Simulation summary

A-lanthanum sesquioxide, +3% shear, axes [1-100] and [0001] by r²SCAN+SOC -> calculated smallest direct gap 4.332 eV [experimental value: La2O3 (C-form, Ia-3): optical gap = 5.6 eV (film, onset of strong absorption, UV absorption edge)]
InGaTe2 in I222, external pressure of 0.5 GPa by r2SCAN -> calculated smallest direct gap 0.231 eV
Lu3O4I in P4/mmm, using the Lu3O4At cell parameters by HSE06 -> calculated smallest direct gap 2.747 eV
ZrGeO4 in R-3m by r2SCAN -> calculated smallest direct gap 2.338 eV
C6Cl4O2 in P21/c, +4.5% biaxial strain in the (001) plane, other dimensions held by HSE06+D3 -> calculated smallest direct gap 2.710 eV, energy relative to the unstrained cell 1.848 meV/atom, mean in-plane stress, positive in tension 0.470 GPa
Sr2Ca4SeTe5 in C2/m, ε = +2% along [010], all other strain components zero by HSE06 -> calculated smallest direct gap 2.989 eV, hole mass (harmonic mean over directions) 0.368 m_e, energy relative to the unstrained cell 2.648 meV/atom, uniaxial stress, positive in tension 1.325 GPa
WSnS2Se2 in R3m, external pressure of 3 GPa by HSE06+D3(BJ) (remark: doubtful) -> calculated smallest direct gap 1.677 eV
Sc2CF2 in R-3m, +2.25% shear, axes [11-20] and [0001] by HSE06+D3(BJ) -> calculated smallest direct gap 2.350 eV